Computed values

## SiH3CH2CH2⁺ + SiH3⁻ channel in the electron-impact ion-pair dissociation of gas-phase (CH2SiH3)2, parent molecule: 1,4-disilabutane
CCSD(T)//ωB97X-D3(BJ) results
remark: not checked against measurements
thermochemical threshold at 0 K: 9.15 eV

## the gas-phase dissociative ionization e⁻ + ZnEt2(OH2) → ZnEt2 + H2O⁺ + 2 e⁻
ωB97M-V//ωB97X-D3(BJ) results
remark: not checked against measurements
thermochemical threshold at 0 K: 12.71 eV

## electron-impact fragmentation of CHBrI gas into the cation CHBr⁺ and the atomic anion I⁻
B2GP-PLYP-D3(BJ)//ωB97X-D3(BJ) results
remark: not checked against measurements
thermochemical threshold at 0 K: 8.39 eV

## gas-phase dissociative electron attachment e⁻ + Me2NNH2 → NMe2 + NH2⁻, parent molecule: 1,1-dimethylhydrazine
r2SCAN-D4//ωB97X-D3(BJ) results
remark: not checked against measurements
thermochemical threshold at 0 K: 1.71 eV

## SiH3⁺ + OAc⁻ channel in the electron-impact ion-pair dissociation of gas-phase SiH3(OAc)
CCSD(T)//ωB97X-D3(BJ) results
remark: not checked against measurements
thermochemical threshold at 0 K: 9.76 eV

## the gas-phase dissociative electron attachment e⁻ + C5F12 → CF3CF2CFCF2CF3 + F⁻, parent molecule: perfluoropentane
PBE0-D3(BJ)//ωB97X-D3(BJ) results
remark: not checked against measurements
thermochemical threshold at 0 K: 1.39 eV

## gas-phase dissociative electron attachment e⁻ + TiCl3(OtBu) → TiCl2(OtBu) + Cl⁻
ωB97M-V//ωB97X-D3(BJ) results
remark: not checked against measurements
thermochemical threshold at 0 K: 0.25 eV

## dissociative attachment of a free electron to TaCl4(NH2) (gas phase, products TaCl3(NH2)⁻ and Cl)
B2GP-PLYP-D3(BJ)//ωB97X-D3(BJ) results
remark: not checked against measurements
thermochemical threshold at 0 K: 2.70 eV

## HOCO⁺ + CH3⁻ channel in the electron-impact ion-pair dissociation of gas-phase AcOH, parent molecule: acetic acid
B2GP-PLYP-D3(BJ)//ωB97X-D3(BJ) results
remark: not checked against measurements
thermochemical threshold at 0 K: 11.99 eV

## the gas-phase ion-pair formation e⁻ + Ir(NH2)3 → Ir(NH2)2⁺ + NH2⁻ + e⁻
CCSD(T)//ωB97X-D3(BJ) results
remark: not checked against measurements; a ground state's spin is unsure
thermochemical threshold at 0 K: 10.72 eV

## gas-phase dissociative ionization e⁻ + MoO2Et → Mo(O)Et⁺ (rearranged) + O + 2 e⁻
r2SCAN-D4//ωB97X-D3(BJ) results
remark: not checked against measurements; a ground state's spin is unsure
thermochemical threshold at 0 K: 14.33 eV

## dissociative electron ionisation of an isolated WO2F2 molecule giving neutral WO2F, F⁺ and 2 outgoing electrons
CCSD(T)//ωB97X-D3(BJ) results
remark: not checked against measurements
thermochemical threshold at 0 K: 23.34 eV

## the gas-phase dissociative ionization e⁻ + InMe2Cl → InMe2⁺ + Cl + 2 e⁻
ωB97M-V//ωB97X-D3(BJ) results
remark: not checked against measurements
thermochemical threshold at 0 K: 10.17 eV

## the gas-phase ion-pair formation e⁻ + CF3OCH3 → CF3⁻ + OCH3⁺ (rearranged) + e⁻, parent molecule: methyl trifluoromethyl ether
B2GP-PLYP-D3(BJ)//ωB97X-D3(BJ) results
remark: not checked against measurements
thermochemical threshold at 0 K: 9.88 eV

## the gas-phase dissociative ionization e⁻ + TiCl3(NH2) → TiCl3⁺ + NH2 + 2 e⁻
PBE0-D3(BJ)//ωB97X-D3(BJ) results
remark: not checked against measurements
thermochemical threshold at 0 K: 12.26 eV

## dissociation of an isolated CoF3 molecule into CoF2 and F⁻ upon capture of a free electron
CCSD(T)//ωB97X-D3(BJ) results
remark: not checked against measurements
thermochemical threshold at 0 K: -0.22 eV

## dissociative attachment of a free electron to AuCl2 (gas phase, products AuCl⁻ and Cl)
CCSD(T)//ωB97X-D3(BJ) results
remark: not checked against measurements
thermochemical threshold at 0 K: 0.20 eV

## gas-phase dissociative electron attachment e⁻ + WOCl4(NHMe2) → WCl4(NHMe2)⁻ + O
ωB97M-V//ωB97X-D3(BJ) results
remark: not checked against measurements
thermochemical threshold at 0 K: 3.34 eV

## the gas-phase dissociative electron attachment e⁻ + TiMeF3 → TiMeF2⁻ + F
r2SCAN-D4//ωB97X-D3(BJ) results
remark: not checked against measurements; a ground state's spin is unsure
thermochemical threshold at 0 K: 5.56 eV

## gas-phase dissociative ionization e⁻ + Rh(Me-amd)(cod) → Rh(Me-amd) + cod⁺ + 2 e⁻, Me-amd: N,N'-dimethylacetamidinato, cod: 1,5-cyclooctadiene
B2GP-PLYP-D3(BJ)//ωB97X-D3(BJ) results
remark: not checked against measurements; a ground state's spin is unsure; spin-contaminated
thermochemical threshold at 0 K: 12.81 eV

## gas-phase dissociative electron attachment e⁻ + SiMe2(SiH3) → SiMe2 + SiH3⁻
B2GP-PLYP-D3(BJ)//ωB97X-D3(BJ) results
remark: not checked against measurements
thermochemical threshold at 0 K: 1.07 eV

## the gas-phase ion-pair formation e⁻ + CF2I → CF2⁺ + I⁻ + e⁻
r2SCAN-D4//ωB97X-D3(BJ) results
remark: not checked against measurements
thermochemical threshold at 0 K: 9.19 eV

## the gas-phase dissociative electron attachment e⁻ + TaEtCl4 → TaCl4⁻ + C2H5
ωB97M-V//ωB97X-D3(BJ) results
remark: not checked against measurements; a ground state's spin is unsure
thermochemical threshold at 0 K: 0.24 eV

## the gas-phase dissociative ionization e⁻ + GaF2Br → GaF2 + Br⁺ + 2 e⁻
r2SCAN-D4//ωB97X-D3(BJ) results
remark: not checked against measurements
thermochemical threshold at 0 K: 15.35 eV